DFT results

GaAlIn2S6 (R3, rhombohedral) | HSE06 hybrid DFT (remark: doubtful: it includes the strain energy of another functional's geometry) | E_mix (ref. InGaS3 and InAlS3, both R3c) 1.549 meV per atom